First-principles data

Li4Ni3Co(PO4)4 (space group Pm)
functional: r²SCAN+U
largest atomic moment: 2.62 μB
magnetisation: 0.04 T
lead of parallel spins over the best other order: -8 meV per magnetic atom

Li2Mn3TiO8 (space group C2/m)
functional: r²SCAN+U
largest atomic moment: 3.33 μB
magnetisation: 0.00 T
lead of parallel spins over the best other order: -17 meV per magnetic atom

Fe4Pt (space group I4/m)
functional: DFT (r2SCAN)
largest atomic moment: 2.96 μB
magnetisation: 2.20 T
size of the spin polarisation at Fermi level: 54 %
lead of parallel spins over the best other order: 128 meV per magnetic atom

FeB-type manganese monoboride
functional: DFT (r2SCAN)
largest atomic moment: 2.15 μB
magnetisation: 1.46 T
size of the spin polarisation at Fermi level: 28 %
lead of parallel spins over the best other order: 112 meV per magnetic atom
measured: saturation moment per atom = 0.96 μB (extrapolated to 0 K)